At the r2SCAN level, W in solid solution in NbN (space group P6̄m2) (rich limits from the elemental reference phases or the onset of spontaneous vacancy formation, neglecting secondary compound phases) (remark: this method missed its lab check) shows an equilibrium activation energy of diffusion by Nb vacancies, from its most stable site (Nb-rich) of 6.84 eV and an equilibrium activation energy of diffusion by Nb vacancies, from its most stable site (N-rich) of 4.19 eV.
At the PBEsol on r²SCAN geometries level, dissolved Al in Nb4N3 (space group I4/mmm) (rich limits set by the pure elements or spontaneous vacancies, ignoring other compounds) (remark: the same calculation in r2SCAN missed its lab check) shows an equilibrium activation energy of diffusion by Nb vacancies, from its most stable site (Nb-rich) of 5.45 eV and an equilibrium activation energy of diffusion by Nb vacancies, from its most stable site (N-rich) of 3.42 eV.